| Compound | Symmetry | Functional | Heat of formation [eV/atom] |
|---|---|---|---|
| tetragonal RuGe2 | #139 | MACE-MPA-0 (machine-learned potential) | -0.01 |